Computed values

crystal  space group  functional  enthalpy of formation [eV atom⁻¹]
AgRuTaO<sub>5</sub>  No. 7  r2SCAN  -1.80